formula; space group; system; method; remark; result
AlB2-type VB2; P6/mmm; -; DFT (r2SCAN); -; "surface energy of the lowest termination of the easiest face 2.16 J/m²; work function of the lowest termination of the easiest face 4.67 eV"
SrRh2Si9; C2/c; -; DFT (r2SCAN); -; magnetic moment 0.00 μB per atom
Ba2ZnTeO6; C2/m; -; r2SCAN+rVV10, with faces that a learned potential relaxed and DFT didn't; -; formation energy of a 5 nm particle, from slabs that a learned potential relaxed and DFT didn't -2.162 eV per atom
Cd5Te4Se; I-4; -; the study of doping limits (r2SCAN+rVV10, against HSE06's band edges); -; "p-type doping limit above the valence-band top -0.17 eV; n-type doping limit below the conduction-band bottom -0.401 eV"
BaCo2V2O8; I41/acd; -; r2SCAN+U; -; bulk modulus 97 GPa
LiSH; Pcca; (211) slab; r2SCAN+rVV10; -; surface energy 0.41 J/m²
Zr5Sn3N; P63/mcm; -; DFT (r2SCAN); -; "density 7.67 g/cm³; energy above competing phases -14 meV/atom; cohesive energy 5.73 eV/atom; states at Fermi level 0.50 per eV per atom"
LiInF4; Pbcn; -; hybrid DFT (HSE06); -; formation energy -2.80 eV per atom
wallisite (TlPbCuAs2S5); -; -; hybrid DFT (HSE06); -; calculated least direct gap 2.23 eV
TmCuS2; Pnma; (011) slab; DFT (r2SCAN); perhaps lowered by a distortion; surface energy 0.60 J/m²
MgCu2Ge2; I4/mmm; -; DFT (r2SCAN); -; bulk modulus 94 GPa
perovskite NdNiO3; Pnma; (001) slab; DFT (r2SCAN); -; surface energy 1.52 J/m²
CaY; R-3m; -; DFT (r2SCAN); the magnetic order is undecided; magnetic moment 0.32 μB per atom
Cu3SbTe4; I-42m; -; hybrid DFT (HSE06); -; "density 6.06 g/cm³; energy above competing phases -14 meV/atom"
D019 Co3Pt; P63/mmc; (10-10) surface; DFT (r2SCAN); -; work function 4.96 eV
HfTa3C4; Cmmm; -; DFT (r2SCAN); -; "density 14.01 g/cm³; energy above competing phases -2 meV/atom; cohesive energy 8.40 eV/atom; states at Fermi level 0.29 per eV per atom"